DFT results

crystal & space group & case & method & quadrupole coupling constant of ⁶⁷Zn [MHz] & spin density integrated over the atom's Voronoi cell [electrons] \\
\hline
wurtzite ZnO & P63mc & Cu on Zn's site next to a vacancy of Zn, charge -1, spin 1, about Cs symmetry, nucleus: Zn with 4 O at 1.95 to 2.03 Å, 3.22 Å from the atom with the most spin, mean of 2 alike & r²SCAN on HSE06 geometries & 9.31 & 0.007 \\